Calculated properties

(110)-oriented AlScN2 surface (P4/mmm), 19.3 Å film
functional: r2SCAN
computed min. direct gap: 1.419 eV

(11-20)-oriented RuWAl surface (P3m1), 4.2 Å film
functional: r2SCAN
computed band gap Eg: 0.0 eV